With GGA-PBEsol, we obtain for the (010) face of ordered Ge0.5Si0.5O2 (space group Pc) (21.2 Å film) a CBM depth below vacuum of 4.98 eV.
With HSE06@PBE, we obtain for the (100) face of KMgAs (space group P4/nmm) (6.9 Å film) a CBM depth below vacuum of 2.87 eV.
With GGA-PBE, we obtain for a (111)-oriented film of Li2Te (about 11 Å thick) a CBM depth below vacuum of 1.72 eV.
With GGA-PBEsol, we obtain for the (110) face of MgZnHF3 (space group Cmcm) (4.5 Å film) a CBM depth below vacuum of 2.11 eV.
With r²SCAN, we obtain for the (100) surface of GaAl4Sb5 (space group Imm2) (8.7 Å film) a CBM depth below vacuum of 4.04 eV.
Calculations on the (100) surface of Ag4TiS4 (space group I-42m) (5.9 Å film) with GGA-PBE yield a CBM depth below vacuum of 4.53 eV.
Calculations on the (010) face of AlTaN2O (space group Cc) (6.1 Å film) with r²SCAN yield a CBM depth below vacuum of 3.46 eV.
Calculations on the (010) face of M'-YTaO4 (space group P2/c) (5.4 Å film) with GGA-PBEsol yield a CBM depth below vacuum of 3.01 eV.
Calculations on the (001) surface of KSbS2 (space group C2/c) (11.9 Å film) with r2SCAN+rVV10 yield a CBM depth below vacuum of 3.32 eV.
With PBE+D3(BJ), we obtain for the (11-20) surface of TlInP2 (space group R3m) (10.7 Å film) a CBM depth below vacuum of 4.61 eV.
Calculations on the (11-20) face of ordered In0.5Ga0.5N (space group R3m) (5.1 Å film) with PW91 yield a CBM depth below vacuum of 4.44 eV.
Calculations on a sheet of GaAlTe2 (space group P3m1) (1 layer) with PBE+D3 (remark: doubtful) yield a CBM depth below vacuum of 3.30 eV.
Calculations on a two-dimensional (2D) nanosheet of rhombohedral BN (2 layers) with PBE0@PBE (remark: doubtful) yield a CBM depth below vacuum of 0.52 eV. In the lab, BN (cubic, F-43m) shows an electron affinity of -0.3 eV.
With GGA-PBEsol, we obtain for the (010) face of ordered In0.8Al0.2Sb (space group Cm) (4.6 Å film) a CBM depth below vacuum of 3.76 eV.
Calculations on the (110) face of cubic AlN (space group F-43m) (4.7 Å film) with HSE03 yield a CBM depth below vacuum of 3.33 eV. Experimentally, AlN (wurtzite, P63mc) has an electron affinity of 1.9 eV (298 K).
Calculations on the (100) face of ordered InP0.8As0.2 (space group Imm2) (4.2 Å film) with HSE06@PBE yield a CBM depth below vacuum of 3.37 eV.
Calculations on a two-dimensional (2D) nanosheet of ordered InSe0.75S0.25 (space group Pmn2_1) (1 layer) with HSE06@PBE (remark: doubtful) yield a CBM depth below vacuum of 4.19 eV.
Calculations on the (010) surface of Cd2ZnS2Se (space group Imm2) (18.2 Å film) with PBEsol+D3(BJ) yield a CBM depth below vacuum of 4.45 eV.
With PBEsol+D3(BJ), we obtain for the (11-20) face of ordered Zn0.5Hg0.5Te (space group R3m) (4.5 Å film) a CBM depth below vacuum of 3.53 eV.
With HSE06@PBE, we obtain for a sheet of WTeSe (space group C2/m) (2 layers) a CBM depth below vacuum of 3.34 eV.
Calculations on a two-dimensional (2D) nanosheet of CdGeBr6 with optB88-vdW yield a CBM depth below vacuum of 5.48 eV.
With GGA-PBE, we obtain for the (11-20) face of R8 Ge (7.5 Å film, hydrogen-capped) a CBM depth below vacuum of 3.68 eV.
With LDA, we obtain for the (10-10) face of wurtzite BP (space group P6_3mc) (11.0 Å film) a CBM depth below vacuum of 4.72 eV.
With r²SCAN, we obtain for the (110) face of InAl2N3 (space group Cmc2_1) (9.8 Å film) a CBM depth below vacuum of 3.51 eV.